Compound, Symmetry, Theory, Result, lab value
C14H24CuN2O10S4, "P-1, #2", r2SCAN+rVV10, C11 19.0 GPa; C12 12.8 GPa; C13 15.5 GPa; C22 36.4 GPa; C23 13.6 GPa; C33 25.5 GPa, -
La4CuGe3, "Pmm2, #25", r2SCAN, bulk resistivity times mean free path along the axis where the product is largest 86.2 ×10⁻¹⁶ Ω m²; degree of spin polarization of the current 36 %, -
ZnTiO3, "R-3c, #167", GW (G0W0 from r2SCAN), theoretical minimum vertical gap between the valence and conduction bands 4.20 eV; QP renormalization factor Z_VBM 0.74; quasiparticle weight at the conduction band minimum 0.73; theoretical band gap including spin-orbit coupling 4.14 eV; theoretical smallest same-k valence-to-conduction gap with SOC 4.20 eV, ZnTiO3 (R-3): band gap 3.1 eV
KCuPdSe5, "P21/m, #11", HSE06, theoretical minimum vertical gap between the valence and conduction bands 1.89 eV; theoretical band gap including spin-orbit coupling 1.79 eV, -
Hf2Ru5AlB2, "P4/mbm, #127", r2SCAN, absolute value of the nuclear quadrupole coupling constant of aluminum 2.85 MHz; highest nuclear quadrupole resonance frequency of aluminum 0.854 MHz; EFG V_zz (B) 0.13 ×10²¹ V/m²; EFG asymmetry parameter η at the B site 0.29; absolute value of the nuclear quadrupole coupling constant of boron 0.128 MHz; highest nuclear quadrupole resonance frequency of boron 0.065 MHz, -
Ho5In3, I4/mcm, r2SCAN, volume 27.5 Å³ per atom, -
Sr2MnO3F, "P4/nmm, #129", r2SCAN+U, ratio of bulk to shear moduli (K/G) 1.94; longitudinal elastic wave velocity (v_l) 6.19 km s⁻¹; transverse elastic wave velocity v_t 3.42 km s⁻¹; mean sound speed 3.81 km s⁻¹; Debye temperature (Θ_D) 474 K; glass limit of κ_lat 1.3 W/m·K, -
FeCr2O4, Cmcm, r2SCAN+U, magnetization M 0.00 Bohr magnetons per atom, "FeCr2O4 (spinel, Fd-3m): saturation moment per atom 0.11 μB"